Simulation summary

Q: What does r²SCAN give for the InP (001)–TiSi interface?
A: The interface energy is 0.55 J/m².

Task: estimate the a dielectric-dependent hybrid + SOC result for the junction between β-Ga0.75Al1.25O3 and β-Ga2O3, strained to β-Al0.75Ga1.25O3 (−201) (remark: this method failed a lab check: barrier for holes).
Answer: hole barrier from the first layer into the second -0.287 eV

Q: What does r²SCAN+rVV10 give for tetragonal ZrO2 (101) on top of monolayer HfS2 (remark: this method missed its lab check)?
A: The static permittivity of the film's bulk crystal along the normal is 49.9 and the electronic permittivity of the film's bulk crystal along the normal is 5.11.

Q: What does r²SCAN+rVV10 with HSE06 band edges give for the monoclinic LaTaO4 (100)/cubic KTaO3 (110) interface?
A: The valence offset (film less substrate) is 1.07 eV and the conduction offset (film less substrate) is 2.64 eV.

Q: What does r²SCAN+rVV10 give for Heusler Co2MnGe (110) on top of orthorhombic SiSe2 (010)?
A: The shortest distance across is 2.27 Å and the interface dipole is 0.33 eV.

Q: What does r²SCAN+rVV10 give for Pm-3m NbIr3(111) on Pnma NdBO3(011) (remark: this method failed a lab check: work of separation)?
A: The work of separation is 1.32 J/m².

Q: What does a dielectric-dependent hybrid + SOC give for the junction between β-Al1.5In0.25Ga0.25O3 and β-Ga1.25Al0.75O3, strained to β-Ga2O3 (−201)?
A: The electron barrier from the first layer into the second is -0.444 eV, the calculated first layer's gap is 6.254 eV and the calculated second layer's gap is 5.731 eV.

Task: estimate the r²SCAN+rVV10 result for orthorhombic NiGe (001) on top of CsCl-type NdHg (100).
Answer: work of separation 2.83 J/m², shortest distance across 2.74 Å and contact potential 1.23 eV